| crystal | symmetry | case | theory | remark | result |
|---|---|---|---|---|---|
| gas-phase reaction ScCp2Cl → ScCpCl + Cp | - | - | optB88-vdW//PBE0-D3(BJ) | not checked against measurements | reaction enthalpy at 298 K 399.7 kJ/mol |
| gaseous PH2⁺ | - | singlet, cation of: phosphorus dihydride | ωB97X-D3(BJ) | - | Hirshfeld charge on the P atom 0.81 e; Hirshfeld charge on each H atom 0.09 e |
| a-Si3N4 slab terminated by NH2 (4.3 nm⁻²) and NH (4.3 nm⁻²) | - | reaction [C7H5O2]* + HfCl4 → Cl* + [C7H5O2]HfCl3 at a full inhibitor layer of benzoic acid (bound by PhCOOH + NH2* → C7H5O2* + NH3; 4.3 per nm²), less one molecule per cell,, slab cell with a surface area of 1.16 nm² | optB88-vdW//r2SCAN+rVV10 | not checked against measurements; its edge-sharing tetrahedra may be unusually reactive; one patch of a glass that a learned potential made; the slab has a lower form | transition-state energy (relative to the separated reactants) 1.21 eV; activation barrier (from the adsorbed state) 1.97 eV; reaction energy (from the separated reactants to the adsorbed products) -0.02 eV; reaction energy (from the separated reactants to the separated products) 0.48 eV |
| AlN(0001), with NH2 on three in four of the top Al atoms and NH3 on the rest | - | F atom (in C4HF5; bonded to C; F-C 1.32 Å; one of 2 alike) of reacted hexafluorobutadiene (split into C4HF5 (with H from the slab, on N) and F (with no bond to the surface)), coverage 1.00 per nm² | HSE06 ΔSCF on r2SCAN+rVV10 geometries | not checked against measurements; the slab has an unscreened polarization field; other products may be lower | core-level F 1s binding-energy shift (relative to F bonded to C in gaseous C4F6, 1.31 Å from its heavy neighbour) -2.90 eV |
| gas-phase oxidative addition RhCp + H2O → RhHCp(OH) | - | - | PBE0-D3(BJ)//ωB97X-D3(BJ) | the same calculation in ωB97M-V missed its lab check on activation energies | activation enthalpy at 298 K (from separated reactants, triplet path) 37.9 kJ/mol |
| InP:Si (F-43m, N_Si = 6.1×10²⁰ cm⁻³, 3.12% of In sites) | - | neutral dopant repeated periodically, cell clamped at the dopant-free r2SCAN+rVV10 lattice, SO coupling ignored | DFT (r2SCAN) | not checked against measurements | shift of the valence band edge on doping (aligned at the host's cores) -0.060 eV; spectral weight kept by the valence band edge 96 %; share of the valence band edge on Si 0.3 %; shift of the conduction band edge on doping (aligned at the host's cores) -0.131 eV; spectral weight kept by the conduction band edge 91 %; share of the conduction band edge on Si 2.8 % |
| amorphous In-Zn oxide (In:Zn = 1:3) | - | Zn atom (neighbours O at 1.97, 1.98 and 1.99 Å; H at 1.63 Å; nearest metal Zn at 2.87 Å; 1.63 Å from the defect) at interstitial H (charge -1; as H on metal; nearest metals Zn at 1.6 Å, Zn at 1.7 Å, Zn at 2.6 Å, Zn at 2.6 Å and Zn at 2.8 Å) | HSE06 on r2SCAN geometries | such values missed their lab check; a learned potential made the glass; usually not the lowest form at this charge; includes a lasting rearrangement of the glass | quadrupole coupling C_Q of ⁶⁷Zn 16.1 MHz; field-gradient asymmetry η 0.43 |
| H-terminated Si(100)-(2×1) (one H per dimer atom) | - | I atom (in HfI3; bonded to Hf; one of 3 alike) of the adsorbed product of the step Si-H* + HfI4 → Si-HfI3* + HI, 0.85 nm⁻² coverage | r2SCAN on r2SCAN+rVV10 geometries | the product may have lower forms | Bader charge of I (ground state) -0.48 e; Bader charge of I (with the core hole, counting its charge) 0.14 e; adsorbate's gain of Bader electrons with the core hole (which overstates the charge transfer) 0.27; range of the initial-state I 3d5/2 shifts over the like atoms (highest less lowest) 0.11 eV |
| amorphous Al2O3 network | - | one H2O molecule, guest stationary in the most stable position of one cell, its centre 1.75 Å from the nearest atom of the empty glass, nearest guest–host pair H–O at 1.36 Å | r2SCAN+rVV10 | a learned potential made the glass; bonds of the glass change; for the intact gas, which may also react with the glass | harmonic wavenumber of the guest with the glass held still (7th highest mode) 670 cm-1; harmonic wavenumber of the guest with the glass held still (8th highest mode) 450 cm-1; harmonic wavenumber of the guest with the glass held still (9th highest mode) 350 cm-1 |
| TaN | P-6m2, #187 | WC-type crystal, [-1-123] shear loading on (11-22), cell otherwise free to relax | DFT (r2SCAN) | - | strain energy (at 1.4% shear strain) 2.0 meV/atom; strain energy (at 3.5% shear strain) 12.5 meV/atom; strain energy (at 7% shear strain) 51.1 meV/atom; strain energy (at 10.5% shear strain) 116.7 meV/atom; strain energy (at 14% shear strain) 209.6 meV/atom; strain energy (at 17.5% shear strain) 329.5 meV/atom |
| the gas-phase dissociative electron attachment e⁻ + Si(OH)2(OEt)2 → Si(OH)2(OEt) + OEt⁻ | - | - | r2SCAN-D4//ωB97X-D3(BJ) | not checked against measurements | thermochemical threshold energy at 0 K 3.43 eV |
| cleavage of the Ge-H bond in GeH(GeH3)2-H (Ge cluster model) by aqueous HF2⁻ | - | microsolvated by 4 additional H2O, c(etchant) = 1 mol/L, direct path without an adduct | ωB97M-V/SMD//B3LYP-D4 | this method missed its lab check; the change with temperature is unreliable; ωB97M-V's barriers for Ge and SiGe are far above those from measured etch rates | Gibbs energy barrier at 80 °C (largest rise from the reactants or any minimum reached first) 142.0 kJ/mol; log10 of the Eyring rate per bond in s⁻¹ (80 °C, 1 mol/L of etchant) -8.1 |
| ligand substitution [Fe(H2O)6]²⁺ + C3H3N2⁻ ⇄ [Fe(C3H4N2)(OH)(H2O)4]⁺ + H2O in aqueous medium | - | ligand, in any protonation state: pyrazole | PBE0-D3(BJ)/SMD//B3LYP-D4 with 12 explicit outer waters | the same calculation in ωB97M-V/SMD missed its lab check; the method's mean absolute error on like measurements is 2.2 log units | log10 of the binding constant at 25 °C 9.9 |
| Si-Si bond cleavage by aqueous HF in the SiH2(OH)-Si(SiH3)2GeH3 cluster model of SiGe | - | 3 extra explicit H2O, [etchant] = 1 M, associative alternative to the lowest pathway found | LC-ωPBE-D3(BJ)/SMD//B3LYP-D4 | this method missed its lab check | Gibbs energy barrier at 25 °C (largest rise from the reactants or any minimum reached first) 85.3 kJ/mol |
| 4H-SiC | P63mc | interstitial F, 4H polytype, charge -1, C3v symmetry, atom: the defect's F, with 3 Si and 6 C as neighbours | DFT (r2SCAN) | further local modes may be missing | single-atom (Einstein) wavenumber (stiffest axis, with all other atoms held) 491 cm-1; single-atom (Einstein) wavenumber (middle axis, with all other atoms held) 487 cm-1; single-atom (Einstein) wavenumber (softest axis, with all other atoms held) 461 cm-1 |
| amorphous InGaZnO4 (cooled at 270 K/ps) | - | O atom (bonded to 1 In and 2 Ga; 3.56 Å from the defect) at interstitial H (charge +1; as a hydroxyl; nearest metals Zn at 2.6 Å, Zn at 2.6 Å, Zn at 2.7 Å, In at 2.9 Å and Ga at 3.1 Å) | HSE06 on r2SCAN geometries | such values missed their lab check; a learned potential made the glass | quadrupole coupling C_Q of ¹⁷O 5.63 MHz |
| the Si adatom on Si-terminated C40 VSi2(10-12) | - | ideal cut, lowest-energy termination | DFT (PBEsol) | not checked against measurements; uses lower magnetic states in which it wasn't relaxed; this ideal face wouldn't be stable in equilibrium | effective formation energy (against the bulk, stoichiometric crystal at 300 °C) 0.07 eV |
| a-In–Ga–Zn–O with cation ratio In:Ga:Zn = 1:1:4 | - | Zn atom (bonded to 4 O at 1.94 to 2.11 Å), sample 4, generated by quenching, no defect introduced | LAK on r2SCAN geometries | such values missed their lab check; a learned potential made the glass | quadrupole coupling C_Q of ⁶⁷Zn 20.0 MHz |
| amorphous WO3 surface bearing 4.1 OH groups per square nanometer, a model of the native oxide on W metal | - | reaction O-H* + Si(nPr)(OMe)3 → O-Si(nPr)(OMe)2* + MeOH (Si(nPr)(OMe)3 = trimethoxy(propyl)silane), in-plane cell area 1.46 nm², pressure of the gas 10 Pa | transition-state theory on HSE06-D3(BJ)//r2SCAN+rVV10 | not checked against measurements; an upper limit; one patch of a glass that a learned potential made | Arrhenius activation energy of desorption of the gaseous product (250 °C) 0.65 eV; log10 of the rate constant of desorption of the gaseous product in s⁻¹ (250 °C) 11.3 |
| amorphous In-Ga mixed oxide with a molar In-to-Ga ratio of 1:1 | - | O atom (bonded to 3 In and 1 Ga at 1.85 to 2.24 Å), sample 1, generated by quenching, no defect introduced | LAK on r2SCAN geometries | such values missed their lab check; a learned potential made the glass | quadrupole coupling C_Q of ¹⁷O 4.37 MHz |
| the gas-phase dissociative electron attachment e⁻ + Hf(O)H → HfO⁻ + H | - | - | ωB97M-V//ωB97X-D3(BJ) | not checked against measurements | thermochemical threshold energy at 0 K 1.64 eV |
| aqueous half-reaction [Mn(NH3)3(H2O)3]³⁺ + e⁻ ⇌ [Mn(NH3)3(H2O)3]²⁺ | - | - | PBE0-D3(BJ)/SMD//B3LYP-D4 with no outer waters and a literature proton hydration energy | the same calculation in ωB97M-V/SMD missed its lab check; the method's mean absolute error on like measurements is 0.38 V | standard reduction potential vs SHE 1.30 V |
| reaction cyclo[C(CH2CH3)(O)CHCHCHCHCH]* → PhEt* + O* on Mo(321) | - | PhEt: ethylbenzene | harmonic transition-state theory on rev-vdW-DF2 | this method missed its lab check on barriers | log10 of the forward rate constant in s⁻¹ (200 °C) 10.3; log10 of the forward rate constant in s⁻¹ (300 °C) 10.7; log10 of the forward rate constant in s⁻¹ (400 °C) 11.0; log10 of the backward rate constant in s⁻¹ (300 °C, per site at unit coverages) -3.4 |
| Ta5As4 | I4/m | r2SCAN structure | r2SCAN + Boltzmann transport with a constant mean free path | this method missed its lab check; so anisotropic that a polycrystal's value can lie far from the mean | ordinary weak-field Hall coefficient at 295 K (negative if electron-like) (field along a) 1.70 ×10⁻¹⁰ m³/C; ordinary weak-field Hall coefficient at 295 K (negative if electron-like) (field along c) -27.4 ×10⁻¹⁰ m³/C; ordinary weak-field Hall coefficient at 295 K (negative if electron-like) (averaged over directions) -7.99 ×10⁻¹⁰ m³/C |